DFT results

We ran LDA on a neutral Ni monovacancy (next to 6 S) in a sheet of Ni2SeS3 (36 atoms per supercell, pure elements as reference) (remark: doubtful: it includes the strain energy of another functional's geometry) and found that its energy of formation is 2.67 eV.
When a neutral N interstitial defect in cubic Ni4CuIn (space group F-43m, #216) (24 atoms per supercell, pure elements as reference) is calculated with GGA-PBEsol (remark: not the ground state; doubtful), the energy of formation is 0.94 eV.
When neutral antisite Pb on the Se sublattice in hexagonal MgPbSSe (space group P-6m2, #187) (32 atoms per supercell, pure elements as reference) is calculated with optB88-vdW (remark: doubtful: it includes the strain energy of another functional's geometry), the energy of formation is 3.62 eV.
We ran r2SCAN+SOC on a neutral La vacancy in La2Co2Si (space group R-3m) (35-atom cell, from the pure elements) (remark: doubtful: it includes the strain energy of another functional's geometry) and found that its energy of formation is 2.36 eV.
When neutral antisite P on the Al sublattice (site 5 of 5) in triclinic InAl5P2Sb4 (space group P1, #1) (36 atoms per supercell, pure elements as reference) is calculated with MACE-MPA-0 (machine-learned potential), the energy of formation is 1.62 eV.
When a neutral Si vacancy (next to 3 Si and 1 Sn) in Sn4GeSi3 (space group R3m) (32-atom cell, from the pure elements) is calculated with HSE (remark: doubtful: it includes the strain energy of another functional's geometry), the energy of formation is -0.33 eV.
When a neutral H monovacancy in tetragonal LiOH (space group P4/nmm, #129) (24 atoms per supercell, pure elements as reference) is calculated with r2SCAN+D3(BJ), the energy of formation is 3.08 eV.
When a neutral Zr monovacancy in tetragonal ZrMnRh2 (space group P4/mmm, #123) (32 atoms per supercell, pure elements as reference) is calculated with r²SCAN (remark: not the ground state), the energy of formation is 3.84 eV.
We ran GGA-PBEsol on a neutral Al vacancy (site 1 of 7) in Al7P5As2 (space group Cm) (42-atom cell, from the pure elements) (remark: doubtful) and found that its energy of formation is 5.08 eV.
When a neutral W-on-Mo antisite (next to 8 Mo) in WMo3 (space group P4/mmm) (32-atom cell, Mo-rich) is calculated with r²SCAN, the energy of formation is -0.01 eV.
We ran rVV10 on a neutral Ge monovacancy (site 1 of 7) in monoclinic SnGe7Se8 (space group Pm, #6) (32 atoms per supercell, pure elements as reference) (remark: doubtful: the cells may differ in a second way, such as a distortion that only some of them made, so their differences needn't come from the stated change) and found that its energy of formation is 1.43 eV.
When a neutral S vacancy (next to 1 Ta and 2 W) in a sheet of Ta2W2MoS10 (30-atom cell, from the pure elements) is calculated with r²SCAN, the energy of formation is 3.30 eV.
We ran SevenNet-l3i5 (machine-learned potential) on a neutral In monovacancy (site 1 of 3) in tetragonal RhIn6 (space group P4/mmm, #123) (supercell size: 28 atoms, chemical potential limit: Rh-rich) (remark: doubtful: it relaxed to a cell whose proportions differ from the given one's by over 8%) and found that its energy of formation is 0.04 eV.
We ran GGA-PBEsol on a neutral Sn monovacancy (4-fold site) in rhombohedral Sn2GeSi3N8 (space group R3m, #160) (28 atoms per supercell, pure elements as reference) (remark: doubtful) and found that its energy of formation is 7.22 eV.
When a neutral Zr vacancy in ZrNiInSe3 (space group Cmcm) (36-atom cell, from the pure elements) is calculated with PET-OMat-S (machine-learned potential), the energy of formation is 4.35 eV.
When a neutral O interstitial defect in rhombohedral Y2SbTe (space group R-3m, #166) (28 atoms per supercell, pure elements as reference) is calculated with r²SCAN, the energy of formation is -4.02 eV.
We ran HSE on a neutral N interstitial defect in rhombohedral Co2Sb3 (space group R-3c, #167) (supercell size: 30 atoms, chemical potential limit: Co-rich) (remark: doubtful: it includes the strain energy of another functional's geometry) and found that its energy of formation is 1.78 eV.
When a neutral Pd monovacancy in triclinic Mg10LaPd2 (space group P-1, #2) (26 atoms per supercell, pure elements as reference) is calculated with GGA-PBEsol (remark: doubtful: it relaxed to a cell whose proportions differ from the given one's by over 8%), the energy of formation is 2.41 eV.
When a neutral As monovacancy (site 2 of 5) in monoclinic InGa4As5 (space group Cm, #8) (30 atoms per supercell, pure elements as reference) is calculated with r²SCAN (remark: doubtful), the energy of formation is 3.60 eV.
We ran LDA on a neutral Ti monovacancy (next to 3 N) in trigonal Ti3GaCN (space group P-3m1, #164) (48 atoms per supercell, pure elements as reference) (remark: doubtful: it includes the strain energy of another functional's geometry) and found that its energy of formation is 3.68 eV.
We ran r²SCAN on a neutral Ga vacancy in BaZnGa (space group Pnma) (24-atom cell, from the pure elements) and found that its energy of formation is 0.87 eV.
When a neutral Ge-on-B antisite in Ba2Ir2BGe2 (space group C2/m) (28-atom cell, from the pure elements) is calculated with MACE-MPA-0 (machine-learned potential), the energy of formation is 0.34 eV.
We ran HSE on a neutral Si monovacancy (site 2 of 3) in tetragonal La2MnIr3Si4 (space group P-4m2, #115) (30 atoms per supercell, pure elements as reference) (remark: doubtful: it includes the strain energy of another functional's geometry) and found that its energy of formation is 2.67 eV.
We ran MACE-MPA-0 (machine-learned potential) on a neutral Cu monovacancy (site 1 of 2) in tetragonal Cu3SbTe4 (space group I-42m, #121) (40 atoms per supercell, pure elements as reference) and found that its energy of formation is 0.44 eV.